We ran DFT (r2SCAN) on CuIrS$_2$ (P2$_1$/m, monoclinic) and found that its mean distance from Ir to its 6 nearest neighbours is 2.379 Å.
We ran DFT (r2SCAN) on CoIr$_2$Ni$_3$GeSi$_5$ (Pmm2, orthorhombic) and found that its mean distance from Ir to its 6 nearest neighbours is 2.481 Å.
When IrP2 (P21/c) is calculated with hybrid DFT (HSE06), the mean distance from Ir to its 6 nearest neighbours is 2.363 Å.